DFT results

| formula | space group | case | theory | remark | result |
|---|---|---|---|---|---|
| Cs3FeO3 | P21/c | (011)-oriented surface | r2SCAN | - | surface energy σ 0.3 J/m² |
| CsCl-type ScSb | - | non-spin-polarized | r2SCAN | - | theoretical E_gap 0.0 eV |
| La2RhSi | Amm2 | (001)-oriented surface | r2SCAN | - | surface energy σ 0.7 J/m² |
| ilmenite CdTiO3 | R-3 | - | r2SCAN+rVV10 | - | donor level depth E_C − E_D (hydrogenic model) 146.4 meV; a_B* of a hydrogen-like donor 2.59 Å; effective static dielectric constant seen by a point charge 19.6 |
| Cu8HfSi3S12 | P1 | - | B3LYP | - | total magnetic moment per atom 0.0 μB per atom |
| Bi4Si3O12 | I-43d | - | HSE06 | - | total magnetic moment per atom 0.0 μB per atom |
| TiTa2Nb2 | C2/m | - | r2SCAN | - | bulk modulus K 171 GPa |
| Y3Co2Ge4 | C2/m | - | r2SCAN | - | total magnetic moment per atom 0.0 μB per atom |
| Pd5InAs | P4/mmm | (001)-oriented surface | r2SCAN | on (001), with the saddle 0.37 eV below the gas | kinetic barrier to dissociative adsorption of H2S gas with the r2SCAN meta-GGA 0.00 eV |
| ScCu5 | F-43m | - | r2SCAN, from the Fermi surface | - | ⟨ω_p⟩ 4.09 eV |
| La3SbO7 | Cmcm | - | r2SCANh | - | theoretical smallest direct gap 4.91 eV; theoretical band gap with SOC 4.57 eV; density 6.57 g/cm^3; energy relative to competing phases -77 meV/atom |
| AgCd2AlTe4 | I-42m | - | HSE06 | - | theoretical E_gap 1.8 eV |
| Ba3SrSnO6 | R-3c | - | r2SCAN | - | atomic volume 18 Å3/atom |
| Sc3GaO6 | R-3 | (21-34)-oriented surface | G0W0 from r2SCAN, with the vacuum from r2SCAN | - | depth of the G0W0 conduction band minimum below the vacuum level at the most stable surface 0.49 eV; IP (G0W0, most stable surface) 7.59 eV |
| Mg4NiO4(OH)2 | P-3 | - | r2SCAN+U+rVV10 | the magnetic order is undecided | total magnetic moment per atom 0.2 μB per atom |
| CsPt2Se3 | R-3m | - | r2SCAN+rVV10 | - | theoretical E_gap 1.2 eV |
| Mg2Pd2Si | C2/c | - | r2SCAN | - | average formation energy E_f for a vacancy set 1.20 eV |
| β-Ba2TiO4 | - | - | PBEsol | - | bulk modulus K 71 GPa |
| NdNi2Al5 | Immm | - | r2SCAN | - | average formation energy E_f for a vacancy set 1.70 eV |
| PbHfS3 | Pnma | - | an optimally tuned hybrid with spin-orbit coupling | - | theoretical E_gap 2.0 eV |
| Cu7Zn4Ge | Cmmm | - | r2SCAN+rVV10 | - | formation energy from the elements -0.1 eV atom⁻¹ |
| CaSm2FeS5 | I4/mcm | - | r2SCAN | - | density 4.76 g/cm^3; energy relative to competing phases 140 meV/atom; electronic DOS g(E_F) 0.08 per eV per atom |
| cubic SrVO3 | Pm-3m | (110)-oriented surface | r2SCAN | - | surface energy σ 1.3 J/m² |
| Al2Si2O7 | P21/c | - | r2SCAN+rVV10 | - | total magnetic moment per atom 0.0 μB per atom |
| HfMn2 | P63/mmc | (10-10)-oriented surface | r2SCAN | - | E_ad (intact NH3, r2SCAN) -1.19 eV |
| LiNiSbO4 | P4122 | - | r2SCAN+U | - | total magnetic moment per atom 0.0 μB per atom |
| ordered Ba0.5Sr0.5O | P4/mmm | - | r2SCAN | - | shear modulus 46 GPa; Young modulus 116 GPa |
| MnIr2 | Cmmm | (201)-oriented surface | r2SCAN | - | electron work function 4.5 eV |
| Pd5Bi2 | C2/m | (101)-oriented surface | r2SCAN | - | electron work function 4.5 eV |
| LiSc2GaO | P4/mmm | - | r2SCAN | - | formation energy from the elements -1.7 eV atom⁻¹ |
| K16Na16ThO3(TeO3)15 | P3 | non-spin-polarized | r2SCAN | - | formation energy from the elements -1.6 eV atom⁻¹ |
| MgIn2GeN4 | Pc | (010) surface | r2SCAN+rVV10 | - | depth of the valence band maximum below the vacuum level in semilocal DFT 5.37 eV; electron affinity E_ea calculated with a semilocal XC functional 3.86 eV |